Computed values

Q: What does HSE06 give for PtSiCSn in Pmm2 (remark: doubtful: it includes the strain energy of another functional's geometry)?
A: The enthalpy of formation is 0.16 eV atom⁻¹.

Task: estimate the r2SCAN result for tetragonal Li₂MnSiSe₄ in No. 82.
Answer: enthalpy of formation -1.02 eV atom⁻¹

Q: What does PBEsol give for rhombohedral ScBi₂FeO₆ in No. 148?
A: The enthalpy of formation is -1.80 eV atom⁻¹.

Task: estimate the revTPSS result for monoclinic ordered CaAgBiSe₁.₅S₁.₅ in No. 6 (remark: doubtful: it includes the strain energy of another functional's geometry).
Answer: enthalpy of formation -0.86 eV atom⁻¹